crystal, case, theory, Wiberg bond index (WBI) for the Si-As bond to the departing group, IAO partial charge of the central Si [e], leaving As atom charge (IAO) [e]
the third transition state in the aqueous cleavage of the Si-As bond of SiF3-AsH2 (a cluster model of arsenic-doped silicon) by water, "3 further explicit waters, in pure water, associative path; at this point: Si-As breaks and 2 H transfers", ωB97M-V/SMD//B3LYP-D4, 0.65, 1.85, -0.01